First-principles data

| crystal | space group | system | theory | remark | result |
|---|---|---|---|---|---|
| Zr3Ge | P1 | neutral Zr-on-Ge antisite, 32-atom cell | AM05 | - | D(E) averaged from about 0.4 eV below to about 0.4 eV above E_F 1.005 states/eV per atom |
| FrGaP | Immm | - | r2SCAN | - | D(E) averaged from about 0.4 eV below to about 0.4 eV above E_F 0.195 states/eV per atom |
| Ti3Pt2PdZn2Al | Amm2 | - | MACE-MPA-0 (machine-learned potential) | - | bulk modulus B 144 GPa |
| ZnSnSb2 | I-42d | Cr substituting for Sn, 1 in 8 | r2SCAN | doubtful | substitution energy E_sub 1.19 eV |
| In3Te4 | R-3m | Al replacing In (site 1 of 2), 1 out of 12 | HSE06+D3(BJ) | - | substitution energy E_sub 0.02 eV |
| strontium orthogermanate (Sr2GeO4) | Fddd | (010) surface, 7.8 Å thick layer | HSE06 | - | EA 2.42 eV |
| Hf2TiS2Se4 | P-1 | - | HSE06+D3(BJ) | - | computed band gap 0.81 eV |
| Hf2V2C3 | C2/m | - | SevenNet-l3i5 (machine-learned potential) | - | lowest optical phonon frequency at Γ (imaginary shown as negative) 123.2 cm⁻¹ |
| Cr3W3Os2S8 | P1 | - | r2SCAN | - | D(E) averaged from about 0.4 eV below to about 0.4 eV above E_F 0.423 states/eV per atom; Voigt–Reuss–Hill shear modulus 78.51 GPa; aggregate Young's modulus Y (VRH) 199.8 GPa; energy of mixing ΔE_mix (reference states: W3OsS4 and Cr3OsS4, both in space group P-1) 6.305 meV atom⁻¹; Voigt-Reuss-Hill Poisson ratio ν_VRH 0.273; isotropic aggregate V_P 5.194 km/s |
| SnP2O6F2 | P-3 | two-dimensional (2D) nanosheet, layer count 2 | r²SCAN+D3(BJ) | - | IP 9.03 eV |
| Cd5S2Te3 | Imm2 | - | PET-OMat-S+D3(BJ) (machine-learned potential) | without LO-TO splitting | ω_max(Γ) 264 cm⁻¹ |
| TaCo3 | I4/mmm | - | PBEsol | - | formation energy per atom -0.18 eV per atom |
| Ga5Al2PAs6 | I-4m2 | neutral P self-interstitial, 28 atoms/cell | HSE06 | - | computed maximum bandgap in the neighbourhood of the Fermi energy 0.993 eV; computed occupied-unoccupied gap 0.000 eV |
| BaAg5Zn2 | Immm | (010) surface, 7.6 Å thick layer | WC | - | computed band gap 0.00 eV |
| NbRhNi8Al2 | P4/mmm | - | SG4 | - | D(E) averaged from about 0.4 eV below to about 0.4 eV above E_F 0.917 states/eV per atom |
| ZrCo2BSi | I4mm | Zn replacing Co, 1 out of 10 | PBEsol | - | substitution energy E_sub 1.50 eV |
| thallium aluminum molybdate (TlAlMo2O8) | P-3m1 | (10-10) surface, 4.8 Å thick layer | r2SCAN | - | surface energy γ 1.99 J m⁻² |
| Mg2Rh | P-62m | In replacing Mg (12-fold site), 1 out of 18 | LDA | doubtful: it includes the strain energy of another functional's geometry | substitution energy E_sub -0.13 eV |
| Ag2CdSiSe2Te2 | Fmm2 | (110) surface, 12.1 Å film | LDA | doubtful: the cells may differ in a second way, such as a distortion that only some of them made, so their differences needn't come from the stated change | EA 4.72 eV |
| Ba3NiSb2O9 | P-3m1 | neutral Ba vacancy defect (site 1 of 2), 30 atoms/cell | WC | - | total spin moment per cell 6 Bohr magnetons; largest atomic spin magnetic moment 1.777 Bohr magnetons |
| Y2PdGe | P2_1/m | (010) surface, 12.8 Å thick layer | r²SCAN+SOC | - | work function 3.34 eV |
| Ru11Rh3 | P3m1 | Cu replacing Rh (site 2 of 3), 11.1% Cu-doped | r2SCAN | - | unit cell dimension a 2.701 Å; unit-cell parameter c 29.92 Å; avg. dopant–NN distance (12 neighbors) 2.677 Å; atomic volume change ΔΩ/Ω_0 -0.292 % |
| natisite-type Na2TiGeO5 | - | neutral Ti vacancy defect, 36 atoms/cell | vdW-DF | - | total spin moment per cell 4 Bohr magnetons; largest atomic spin magnetic moment 1.326 Bohr magnetons |
| FeAuSb4 | P2_1/c | (001) surface, 12.9 Å thick layer | LDA | - | work function 4.41 eV |